Formula & Space group & Functional & κ$_{ph}$(300 K) along a from HSE06 Boltzmann transport calculations [W/mK] & bb component of the lattice thermal conductivity tensor at 300 K (BTE with HSE06 force constants) [W/mK] & Component of the lattice thermal conductivity tensor along c at 300 K (DFT-HSE06, BTE) [W/mK] & Λ$_{50}$ at 300 K (phonon BTE, HSE06) [nm] & Directionally averaged lattice thermal conductivity κ$_{L}$ of the isotopically pure crystal at 300 K from the HSE06 phonon BTE [W/mK] & Relative weight of the four-phonon channel in the scattering of phonons that carry heat, from HSE06-based Boltzmann transport at 300 K [%] \\
\hline
Pb2B2O5 & P1 & HSE06 & 1.06 & 1.02 & 1.44 & 28.6 & 1.19 & 14.8 \\